crystal & space group & theory & total magnetic moment per atom [μB per atom] \\
\hline
Ta3Mn2 & P4/mmm & r2SCAN meta-GGA & 0.00 \\
A15 OsNb$_{3}$ & Pm$\bar{3}$n, No. 223 & r2SCAN meta-GGA & 0.00 \\